Computed values

[rev-vdW-DF2] aniline on the clean Rh(111) surface, 1.01 intact molecules per nm²: shortest C-Rh bond length between adsorbate and surface = 2.14 angstrom